Calculated properties

Ag2ZnSnS4 in P-42c by r2SCANh -> calculated band gap 1.4 eV
Hg₇O₃Cl₂ in Pbcm, +2% biaxial strain parallel to (001) by HSE -> calculated band gap 1.8 eV
BaRhO3 in P63/mmc by HSE -> calculated band gap 0.0 eV
Mg₃P₂O₈ in Cmce by HSE -> calculated band gap 7.1 eV
Bi₂O₂ClBr, two-dimensional (2D) nanosheet, biaxially strained in plane by -2% by LDA -> calculated band gap 2.5 eV
NaLaTi₂O₆ in P4/mmm, +2% equibiaxial strain in (100), other strain components zero by rev-vdW-DF2 -> calculated band gap 1.8 eV
CuZn₅O₆ in P3m1 by BLYP -> calculated band gap 0.0 eV
CoNi₃Au₂Sn₈ in Pm, fixed CoPd₃Au₂Sn₈ cell by r2SCAN+rVV10 -> calculated band gap 0.0 eV